crystal	space group	theory	result
Y12Fe5C15	No. 189	r²SCAN	average volume of yttrium atoms by Bader partitioning 14.9 Å3; average volume of iron atoms by Bader partitioning 15.2 Å3; average volume of carbon atoms by Bader partitioning 15.0 Å3
C10H14B2Cl4CuN2O4	No. 2	r2SCAN+rVV10	average volume of nitrogen atoms by Bader partitioning 13.1 Å3; average volume of hydrogen atoms by Bader partitioning 3.9 Å3; average volume of copper atoms by Bader partitioning 11.8 Å3; average volume of boron atoms by Bader partitioning 1.9 Å3; average volume of carbon atoms by Bader partitioning 10.7 Å3; average volume of oxygen atoms by Bader partitioning 17.9 Å3
MnH2I2	No. 12	r2SCAN+U+rVV10	average volume of manganese atoms by Bader partitioning 13.5 Å3; average volume of hydrogen atoms by Bader partitioning 9.9 Å3; average volume of iodine atoms by Bader partitioning 45.2 Å3
RbSrSb	No. 62	r2SCAN+rVV10	average volume of rubidium atoms by Bader partitioning 32.3 Å3; average volume of strontium atoms by Bader partitioning 24.2 Å3; average volume of antimony atoms by Bader partitioning 67.4 Å3
Hf3O	No. 155	r²SCAN	average volume of hafnium atoms by Bader partitioning 19.6 Å3; average volume of oxygen atoms by Bader partitioning 9.8 Å3
HoYNBr3	No. 12	r2SCAN+rVV10	average volume of holmium atoms by Bader partitioning 15.2 Å3; average volume of yttrium atoms by Bader partitioning 14.5 Å3; average volume of nitrogen atoms by Bader partitioning 17.5 Å3; average volume of bromine atoms by Bader partitioning 34.5 Å3
Ca2MgCu2	C2/c	r²SCAN	average volume of calcium atoms by Bader partitioning 16.1 Å3; average volume of magnesium atoms by Bader partitioning 16.1 Å3; average volume of copper atoms by Bader partitioning 33.6 Å3
C8H8N2O3	No. 2	r2SCAN+rVV10	average volume of carbon atoms by Bader partitioning 9.2 Å3; average volume of hydrogen atoms by Bader partitioning 4.2 Å3; average volume of oxygen atoms by Bader partitioning 18.1 Å3; average volume of nitrogen atoms by Bader partitioning 13.3 Å3